Simulation summary

gaseous BCl2Br, name: bromodichloroborane
functional: G0W0@ωB97X-D3(BJ)//ωB97X-D3(BJ)
remark: not checked against measurements
IE of occupied level 8, numbered from the top with degenerate levels merged: 24.8 eV
IE of occupied level 9, numbered from the top with degenerate levels merged: 25.9 eV
IE of occupied level 10, numbered from the top with degenerate levels merged: 27.0 eV

gaseous SnCl3(NH2), name: amidotrichlorotin
functional: G0W0@ωB97X-D3(BJ)//ωB97X-D3(BJ)
remark: not checked against measurements
IE of occupied level 8, numbered from the top with degenerate levels merged: 17.5 eV
IE of occupied level 9, numbered from the top with degenerate levels merged: 25.1 eV
IE of occupied level 10, numbered from the top with degenerate levels merged: 25.9 eV
IE of occupied level 11, numbered from the top with degenerate levels merged: 27.3 eV

gaseous Ga(SiMe3)Cl2, name: dichloro(trimethylsilyl)gallium
functional: G0W0@ωB97X-D3(BJ)//ωB97X-D3(BJ)
remark: not checked against measurements
IE of occupied level 8, numbered from the top with degenerate levels merged: 14.4 eV
IE of occupied level 9, numbered from the top with degenerate levels merged: 14.6 eV
IE of occupied level 10, numbered from the top with degenerate levels merged: 14.9 eV
IE of occupied level 11, numbered from the top with degenerate levels merged: 15.2 eV
IE of occupied level 12, numbered from the top with degenerate levels merged: 16.6 eV
IE of occupied level 13, numbered from the top with degenerate levels merged: 22.6 eV

gaseous InH2(SiMe3), name: dihydrido(trimethylsilyl)indium
functional: G0W0@ωB97X-D3(BJ)//ωB97X-D3(BJ)
remark: not checked against measurements
IE of occupied level 8, numbered from the top with degenerate levels merged: 15.8 eV
IE of occupied level 9, numbered from the top with degenerate levels merged: 22.1 eV
IE of occupied level 10, numbered from the top with degenerate levels merged: 23.0 eV
IE of occupied level 11, numbered from the top with degenerate levels merged: 23.8 eV
IE of occupied level 12, numbered from the top with degenerate levels merged: 24.1 eV

gaseous InH(NMe2)2, name: bis(dimethylamido)hydridoindium
functional: G0W0@ωB97X-D3(BJ)//ωB97X-D3(BJ)
remark: not checked against measurements
IE of occupied level 8, numbered from the top with degenerate levels merged: 13.6 eV
IE of occupied level 9, numbered from the top with degenerate levels merged: 14.8 eV
IE of occupied level 10, numbered from the top with degenerate levels merged: 15.1 eV
IE of occupied level 11, numbered from the top with degenerate levels merged: 15.4 eV
IE of occupied level 12, numbered from the top with degenerate levels merged: 16.2 eV
IE of occupied level 13, numbered from the top with degenerate levels merged: 19.6 eV

gaseous SnMe3Br, name: bromotrimethyltin
functional: G0W0@ωB97X-D3(BJ)//ωB97X-D3(BJ)
remark: not checked against measurements
IE of occupied level 8, numbered from the top with degenerate levels merged: 22.6 eV
IE of occupied level 9, numbered from the top with degenerate levels merged: 23.2 eV